With DFT (PBEsol), we obtain for a neutral O vacancy defect (v_O) (6-fold site) in orthorhombic La2MgBaO5 (space group Immm) (45-atom supercell) (remark: doubtful) a M_tot per cell of 0.250 μB and a largest local magnetic moment (spin contribution) of 0.010 μB.
With PBEsol+DMFT, we obtain for monoclinic V3TiC2As2 (space group Cm) a computed E_gap of 0.00 eV.